Computed values

Compound  Space group  System  Theory  Remark  Result
SrF2  Fm-3m, cubic  CaF2 prototype, tensile axis ∥ [100], all other σij = 0  PBEsol  past the first instability in r2SCAN  true stress in tension at 17.5% strain 17.3 GPa; true stress in tension at 20% strain 19.6 GPa; true stress in tension at 22.5% strain 21.9 GPa; true stress in tension at 25% strain 23.9 GPa; true stress in tension at 27.5% strain 25.9 GPa; true stress in tension at 30% strain 27.7 GPa
amorphous InGaZnO_x (In/Ga/Zn molar ratio 1/4/1)  -  O atom (bonded to 1 In and 2 Ga; 3.52 Å from the defect) at an O vacancy holding one H (charge +1; as H on metal; the missing O was bonded to 1 In and 2 Ga; nearest metals Ga at 2.0 Å, In at 2.1 Å, Ga at 2.2 Å, Ga at 3.1 Å and In at 3.6 Å)  LAK on r²SCAN geometries  such values missed their lab check; a learned potential made the glass  ¹⁷O C_Q 4.66 MHz
anatase TiO2 with 2 Al for Ti and 1 Mo for Ti in 16 formula units  -  lowest arrangement found, stress-free  PBEsol  the same calculation in r2SCAN+rVV10 missed its lab check; these methods wrongly put other TiO2 phases below rutile  energy with the rutile phase taken as zero -26.6 meV per formula unit
quartz (SiO2)  P3221, trigonal  (Na(i) + Zr(Si)) complex, charge 0, spin 1/2, about C1 symmetry, nucleus: O with 2 Si at 1.62 to 1.63 Å, 3.32 Å from the atom with the most spin  HSE06  this charge is never the stable one  oxygen-17 hyperfine interaction tensor eigenvalue closest to zero -8.65 MHz; ¹⁷O principal hyperfine coupling constant (middle by magnitude) -8.81 MHz; oxygen-17 hyperfine interaction tensor eigenvalue farthest from zero -12.8 MHz; core-polarisation term of the isotropic ¹⁷O HFCC 0.77 MHz
polar Pca2₁ phase of Hf0.5Zr0.5O2 with 12.5 cat.% Eu and compensating vacancies on 3.12% of O sites  -  cell and ions relaxed to zero stress, single Hf14Zr14Eu4O62 SQS cell, single-domain state, 1 along the long axis, 3 along P measured from the fluorite phase  HSE06  not checked against measurements  piezo coefficient d33 -0.6 pm/V; piezo coefficient d31 0.3 pm/V; piezo coefficient d32 -2.7 pm/V; piezo coefficient d15 2.3 pm/V; piezo coefficient d24 8.4 pm/V; d33,f of a substrate-clamped film along the c axis -1.47 pm/V
an extra La atom in amorphous MgAl2O4  -  charge +3, Fermi level at mid-gap, mean over cells' lowest sites  r²SCAN  not checked against measurements; a learned potential made the glass  insertion energy relative to bulk La -3.18 eV; solution energy relative to a free La atom -7.10 eV
bilayer of a-HfO2 on top of a-InGaZnO4  -  In atom (bonded to 3 O at 2.11 to 2.25 Å and 1 Ga at 2.64 Å; 3.3 Å from the defect's centre; 6.2 Å into the amorphous InGaZnO4 from the other interface) at an O vacancy with added 2 H (charge +2; 5.1 Å into the amorphous InGaZnO4 from the interface) in a stack  r²SCAN ΔSCF on HSE06 geometries  atoms' shifts narrowly missed their lab check; one small model of the interface; includes a wider rearrangement of the stack; the passivant doesn't stay bonded at the defect  In 3d chemical shift relative to the same atom in the absence of the defect 0.41 eV
Ti2AlC  P63/mmc  W on Ti's site  r²SCAN  not checked against measurements  dissolution energy of W with elemental bulk W and Ti as reference states 0.82 eV